hybrid DFT (HSE06) predicts that defect complex of an oxygen vacancy and an added hydrogen atom near the a-SiO$_{2}$/a-InGaZnO$_{4}$ heterointerface (model 2) (0.5 Å into the amorphous InGaZnO4 from interface 2) (remark: one site in one model; the defect moves or rebonds away from this site; a lower structure may be missing; the passivant doesn't stay bonded at the defect; includes a wider rearrangement of the stack; not checked against measurements) has a binding energy (positive if bound) relative to interstitial H 5.0 Å into the amorphous SiO$_{2}$, Fermi level at the VBM of amorphous InGaZnO$_{4}$ of 0.18 eV and a H binding energy relative to interstitial H 5.0 Å into a-SiO$_{2}$, positive if bound, E$_{F}$ at midgap of a-InGaZnO$_{4}$ of 0.18 eV.